Calculated properties

We ran r2SCAN+SOC on La$_4$AsPSe$_2$ in C2 (remark: doubtful: it includes the strain energy of another functional's geometry) and found that its energy of mixing from La2AsSe and La2PSe in the C2/c structure is 1.727 meV/atom.